DFT results

Pb2NCl (space group R-3m)
functional: r2SCAN meta-GGA
DOS within ~0.2 eV of EF: 0.086 states/eV per atom

wurtzite gallium monoarsenide
functional: PBE0@PBE
calculated VBM–CBM gap: 1.46 eV
observed: GaAs (sphalerite, F-43m): band gap = 1.42 eV (298 K)

CuZnSe2 (space group R3m)
functional: DFT (PBE)
mean atomic volume: 22.2 Å3/atom

Cs2RbInF6 (space group Fm-3m, cubic), uniaxially strained by -4.5% along [111]
functional: DFT (PBEsol)
strain energy: 2.928 meV atom⁻¹
longitudinal stress in uniaxial tension (+) or compression (−): -1.090 GPa

Cu2GaAlO4 (space group P-3m1), +2.4% biaxial strain in the (0001) plane, other dimensions held
functional: DFT (PBEsol)
wavenumber of the lowest-lying optical phonon at the Brillouin zone centre (negative if imaginary): 66.10 1/cm
ε∞ (isotropic average): 5.668

ZnAg7 (space group Pmm2)
functional: MACE-MPA-0 (machine-learned potential)
bulk modulus B0: 78 GPa

cubic rubidium trifluorocadmate (space group Pm-3m, cubic)
functional: DFT (PBEsol)
remark: without LO-TO splitting
highest phonon wavenumber at q = 0 (without LO–TO splitting): 418 1/cm

InGaAl2O6 (space group R3)
functional: SevenNet-l3i5 (machine-learned potential)
bulk modulus B0: 194 GPa